formula	symmetry	system	method	remark	result
Ru1 Si1	Pm3̄m	Fe replacing Si (Fe_Si)	optB86b-vdW on r²SCAN geometries	not checked against measurements	defect formation energy of dissolved Fe, chemical potentials fixed by bulk Fe and bulk Si 1.02 eV
clean AlN(101̄0) surface	-	C atom (in C9H17N2Zr; bonded to H, 2 C and Zr; one of 5 alike) of reacted ZrCp(NMe2)3 (split into C9H17N2Zr (on Al and N) and C2H6N (on Al)), at a coverage of 0.59/nm²	PBEsol ΔSCF on r²SCAN+rVV10 geometries	its lab check passed, but had no case like this; other products may be lower	C 1s BE (vs. E_vac of the adsorbate-free surface, one-point calibration to experiment) 290.20 eV
hexagonal wurtzite Zn₀.₆₇Mg₀.₃₃O(0001) slab between the Ta-terminated (111) surfaces of two TaC electrodes shorted together	-	8 cation planes thick, ordered alloy with zigzag chains of the rarer cation, rock-salt TaC strained to fit the film, single domain, at the interface that the polarization points toward	r²SCAN+rVV10	not checked against measurements; an interface reacted	distance between the film's outermost cation plane and the first electrode plane 2.26 angstrom; out-of-plane buckling of the electrode's atomic layer adjacent to the film 0.01 angstrom; areal Bader charge density of the nearer half of the electrode 2.02 e/nm²; mean O Bader charge (outermost O sites of the film) -1.41 e; signed distance from the film's outermost cation plane to its outermost oxygen atom (outward positive) -0.64 angstrom
CoCl₂(101̄4) with a single CoCl₂ unit added	-	added Co atom (originally bonded to 4 Cl) carrying 1 en (en = ethylenediamine), in-plane supercell area: 1.49 nm2	r²SCAN+rVV10	-	atomic charge of Co from Bader analysis 1.17 e; summed ligand Bader charge 0.23 e; displacement of the Co atom away from the surface 0.48 angstrom; smallest bond length linking the cobalt atom to the surface 2.29 angstrom; residual coordination number of the Co atom to the surface 2
the reaction cyclo[C(CCHO)CCHCHCH]* → cyclo[C(CCH)CCHCHCH]* + O* on Rh(211) precovered with 15.0 O per nm²	-	1.07 nm² cell	r²SCAN+rVV10//rev-vdW-DF2	not checked against measurements; the surface itself rearranges; the layer rearranges into a higher form than its reference, and a lower one may exist; the search may have missed a lower arrangement of the layer; the slab's lower magnetic state isn't used	surface reaction energy ΔE, each adsorbate in its own cell 1.84 eV
Y at the Σ11 (332) symmetric tilt grain boundary about [11̄0] in bcc Mo	-	substitutional at the most compressed Mo site, one solute per 0.93 nm²	r²SCAN	this method missed its lab check	solute segregation energy, referenced to a substitutional site in bulk Mo (negative values favour segregation) 0.20 eV
sapphire (Al₂O₃)	-	Y–Mg complex (Y_Al–Mg_Al), charge 0, spin 1/2, about C1 symmetry, nucleus: Al with 6 O at 1.80 to 1.99 Å, 1.97 Å from the atom with the most spin	HSE	the sign means little, as η is near 1	²⁷Al quadrupolar coupling constant 3.84 MHz; asymmetry parameter η 0.96
the gas-phase protolysis WH3(O)Cl + H2 → WH4(O) + HCl	-	-	ωB97X-D3(BJ)	-	r(W–Cl) of the reacting bond in the first reactant 2.27 angstrom; Mayer's bond order for the reacting tungsten-chlorine bond in the first-listed reactant 1.09; net charge on the W atom in reactant 1 by Hirshfeld partitioning 0.56 e; second-reactant H-H bond length for the bond that reacts 0.76 angstrom; Mayer bond order of the reacting H–H bond in the second reactant 1.00
Hf1 O4 Zr1	Pc	H–Al complex (Hᵢ–Al_Zr), spin state with total moment 0 μB for defect charge 0 and 1 μB for defect charge -1	HISS	one charge is never the lowest (negative U); such barriers missed their lab check, and real ones can be far lower	classical electron-capture energy barrier from the crossing of the configuration-coordinate curves, initial charge 0 0.09 eV
amorphous In-Ga-Zn-O (In:Ga:Zn = 2:3:1)	-	O atom (bonded to 3 In; 3.69 Å from the defect) at an O vacancy (charge +2; the missing O was bonded to 2 In and 1 Ga; nearest metals In at 1.7 Å, Ga at 2.1 Å, In at 2.5 Å, Ga at 2.8 Å and Zn at 3.0 Å)	LAK on r²SCAN geometries	such values missed their lab check; a learned potential made the glass; includes a lasting rearrangement of the glass	¹⁷O NMR quadrupolar coupling parameter C_Q 5.12 MHz
reactant complex of the gas-phase ligand exchange Ir(Me-amd)(CO)2 + AlH3 → IrH(CO)2 + AlH2(Me-amd)	-	singlet; Me-amd: N,N'-dimethylacetamidinate	ωB97M-V//ωB97X-D3(BJ)	not checked against measurements	enthalpy at 298 K with respect to the infinitely separated reactants -108.3 kJ/mol
activated complex in the gas-phase protolytic reaction between SiCl(CH₃)₃ and CH₃SH that yields SiCl(CH₃)₂(SCH₃) and CH₄	-	singlet reaction channel	ωB97X-D3(BJ)	-	r(Si–C) for the bond being broken 2.16 angstrom; Mayer bond order of the scissile silicon–carbon bond 0.61; r(H–S) for the bond being broken 1.77 angstrom; Mayer bond order of the scissile hydrogen–sulfur bond 0.35; bond-forming Si···S distance 2.48 angstrom; Mayer bond order of the incipient Si···S bond 0.62
otherwise H-terminated Si(001)-2×1	-	band of the Ge-H stretch of GeH bonded to three Si (one mode per cell) at the reacting site before the step Br* + H* → HBr(g) (at neighbouring atoms of two dimers in one row (Ge-Br and Ge-H)), slab model with a cell area of 2.4 nm²	GGA-PBEsol	-	mean length of the bonds involved in the stretch 1.543 angstrom
4H-SiC	-	C self-interstitial paired with vanadium replacing Si, 4H polytype, charge +2, spin 1/2, on the quasi-cubic site of Si, about Cs symmetry, nucleus: V with 5 C at 1.78 to 2.13 Å and 3 Si at 2.47 to 2.56 Å, part of the defect and with the most spin	r²SCAN on HSE06 geometries	-	Voronoi spin population of the atom 0.330 electrons
Sn(NMe2)4 adsorbed on hydroxylated bixbyite In2O3(111), with 3.4 bridging OH per nm²	-	intact molecule, surface coverage 0.56 nm^-2	RPBE-D3//r²SCAN+rVV10	not checked against measurements; a bond of the surface opens	adsorption energy (negative if bound) -1.50 eV
SiO₂ film on the Si(110) substrate	-	added P atom (bonded to 3 O at 1.59 to 1.64 Å; 4.3 Å into the amorphous SiO2 from the interface) at a Si dangling bond (backed by three O) with P in place of the Si (charge 0; 4.3 Å into the amorphous SiO2 from the interface) in a stack	r²SCAN ΔSCF on HSE06 geometries	atoms' shifts narrowly missed their lab check; one small model of the interface	P 2p3/2 peak position in binding energy (zero at the Si VBM, one-point experimental calibration) 132.88 eV
a shorted capacitor of polar (Pca21) Hf0.5Zr0.5O2 (001) between Ti-ended TiN(111) electrodes	-	8 cation planes thick, ordered alloy, rock-salt TiN strained to fit the film, abrupt single-domain model, polarization counted from cubic fluorite, with 1/2 H added for each outermost cation at its top interface, polarized away from the top interface, at the interface that the polarization points toward	r²SCAN+rVV10	not checked against measurements; the film became distorted at an interface; the film reconstructed here	number of contacts per unit area between film Zr and electrode Ti atoms 12.6 per nm²; minimum Zr(film)–Ti(electrode) interatomic distance d_min 2.87 angstrom; avg. contact length, film Zr to electrode Ti 3.30 angstrom
Zn on Hf's site near the interface of amorphous HfO2 on amorphous InGaZn4O7	-	1.0 Å into the amorphous HfO2 from interface 1, at a site bonded to 5 O	TASK	one site in one model; a metastable level in HSE06; the glass itself may hold the carrier; involves a charge at which the stack's own anions bond to each other; the same calculation in HSE06 missed its lab check	trap energy E_T − E_V for the +2/+1 transition, with respect to the a-InGaZn₄O₇ valence band 0.31 eV; trap energy E_T − E_V for the +1/0 transition, with respect to the a-InGaZn₄O₇ valence band 0.13 eV; trap energy E_T − E_V for the 0/-1 transition, with respect to the a-InGaZn₄O₇ valence band 0.66 eV
Ge–O bond cleavage of the Ge(GeH₃)₃–OGeH₃ cluster (native GeOx model) by HCl in water	-	1 mol dm⁻³ preassociated etchant, 3 further water molecules treated explicitly, direct adduct-free route, not the lowest-lying one located	LC-ωPBE-D3(BJ)/SMD//B3LYP-D4	this method missed its lab check	Gibbs energy of activation at 25 °C taken as the largest increase from the reactants or any preceding minimum 25.8 kJ/mol
Mo1 S2	-	struck S lattice atom, 2H, PKA with 3 Mo neighbours, 150 atoms, T = 0 K, r2SCAN+rVV10 lattice, ≈3° from the reverse of one bond vector, 98° from the closest bond vector, θ_c = 133°, passing 0.2 Å from the S atom 4.8 Å ahead	r²SCAN molecular dynamics	not checked against measurements	displacement threshold energy E_d for creating a stable defect of any kind 8.69 eV; displacement threshold energy E_d for creating a Frenkel pair of any atom 8.69 eV
Hf1 O4 Si1	I4₁/amd	Y–La complex (Y_Hf–La_Hf), q = 0, S = 1, approximate C1 symmetry	DD-PBE0 on HSE06 geometries	the defect's images may have set the spin's place	N↑ − N↓ summed over all Hf atoms -0.03 electrons; N↑ − N↓ summed over all La atoms 0.02 electrons; N↑ − N↓ summed over all O atoms 2.05 electrons; N↑ − N↓ summed over all Si atoms -0.04 electrons; N↑ − N↓ summed over all Y atoms 0.00 electrons
additional Ni atom in F-doped silica glass (SiOF) with 7% F	-	charge state +1, averaged over the lowest-energy site in each cell	r²SCAN	the glass is a bond-switching model	electrons lost by Ni according to Bader charge analysis 0.76 e; total magnetic moment 1 μ_B
polar orthorhombic (Pca21) Hf0.25Zr0.75O2 with Al on 6.25% of the cation sites and compensating vacancies on 1.56% of the O sites	-	stress-free, one quasi-random Zr23Hf7Al2O63 cell	GGA-PBEsol	not checked against measurements	lattice parameter a 5.236 angstrom; b lattice parameter 5.025 angstrom; c lattice parameter 5.052 angstrom
SiO₂ on biaxially strained Si₀.₅Ge₀.₅(001) (in-plane lattice constant of Si)	-	Si dangling bond (backed by two Si and one Ge, a model of the Pb1 centre) near the interface, 1.0 Å into the Si0.5Ge0.5 from interface 1, total charge 0, reaction: Si• + HCl → Si-Cl + H	r²SCAN	one path at one site in one model; a route with other bond changes is lower; only H's modes are counted; not checked against measurements	zero-point energy contribution to the forward reaction barrier for hydrogen (¹H) -0.176 eV; ZPE correction to the forward barrier (D) -0.125 eV; ZPVE correction to the reverse reaction barrier with H 0.018 eV; zero-point vibrational energy correction to the reverse activation barrier, deuterium isotope 0.012 eV; ΔZPE of reaction for H -0.194 eV; zero-point energy correction to the reaction energy, with deuterium -0.137 eV
Ir(111), with a quarter layer of O in fcc hollows (2×2)	-	band of the Ir-C stretch of CH2 bonded to C and Ir (one mode per cell) at the reacting site after the step Ru(EtCp)2 → C14H17Ru* + H* (Ru(EtCp)2 dissociates at a C-H bond of an ethyl's CH3), slab model with a cell area of 1.0 nm²	GGA-PBEsol	not checked against measurements; the product may have lower forms	I_IR per cell (E ⊥ surface) 0.0 km/mol
atomic H adsorbed on Ru(0001) precovered with 3.1 Me-amd per nm²	-	1.59 nm² cell, Me-amd: N,N'-dimethylacetamidinate	RPBE//rev-vdW-DF2	the same calculation in rev-vdW-DF2 missed its lab check on clean surfaces; the clean surface's cell may differ in width	ΔΔE_ads vs. clean surface (positive = weaker binding) 0.09 eV
single Nb atom on free-standing monolayer 1H-MoS₂ doped with O at both S sites of one column	-	-	r²SCAN+rVV10	not checked against measurements; a trap on the path costs more to leave	E_b for penetration through the sheet, from the landing site 2.09 eV
monoclinic Ga₂O₃	-	Mg–Al complex (Mg_Ga–Al_Ga), charge 0, spin 1/2, on the Ga site with 6 O at a mean 2.00 Å and the Ga site with 6 O at a mean 2.00 Å, about C1 symmetry, nucleus: Ga with 4 O at 1.81 to 1.86 Å, 3.23 Å from the atom with the most spin	PBEsol on HSE06 geometries	-	⁶⁹Ga nuclear quadrupole coupling eQV_zz/h 16.8 MHz; Voronoi spin population of the atom -0.002 electrons
SiH₂I₂ adsorbed on the (010) surface of ScSi with mixed Sc/Si termination (lattice parameters c < a < b)	-	-	rev-vdW-DF2	this method missed its lab check on binding energies; an adsorbate has partly split; some starts fell apart, so it may be short-lived	harmonic Gibbs free energy of adsorption at 10 Pa and 200 °C -1.98 eV; harmonic Gibbs free energy of adsorption at 10 Pa and 300 °C -1.72 eV; harmonic Gibbs free energy of adsorption at 10 Pa and 400 °C -1.47 eV
MgAl2O4 spinel	Fd-3m	Bi on Mg's site	r²SCAN with HSE06 band edges	the carriers may be the host's own; a charge may not be stable	maximum stable charge state 3 e
C on Ga's site with added H near the interface of Si3N4 on the polar faces of GaN	-	d = 0.5 Å into GaN, interface 1: Ga-polar GaN(0001)/Si₃N₄	HISS	one site in one model; not checked against measurements	energy cost of removing the bound H as a free atom with the Fermi energy at the valence band edge E_v of GaN 5.64 eV; binding energy with respect to free atomic hydrogen for a mid-gap Fermi level in GaN (positive means favourable) 3.61 eV
pristine TiC(100)	-	ordered monolayer of the amine C8H19N (R-NH2 → RNH2*, R = octyl), molecules packed at 3.57 per nm², 1 to a cell	optB88-vdW on rev-vdW-DF2 geometries	not checked against measurements; noisy by about 0.05 eV	WF of the uncoated surface 4.70 eV